Compound; Symmetry; Functional; Result
Ca3Zn2Ge3; Cmcm; r2SCAN; "mass density 4.53 g/cm3; formation energy ΔE_cp relative to the most competing phases 49 meV per atom; cohesion energy 3.21 eV/atom; total DOS at the Fermi energy 0.08 per eV per atom"
CaNi3; P6_3/mmc; r2SCAN; E_form -0.04 eV/atom